Simulation summary

GGA-PBEsol predicts that Au2Al in Pnma has a lattice parameter a of 6.780 Å, a lattice constant b of 3.239 Å, a lattice constant c of 8.859 Å, a theoretical density of 14.37 g/cm^3, an average nearest-neighbour interatomic distance of 2.646 Å and a smallest interatomic separation of 2.632 Å.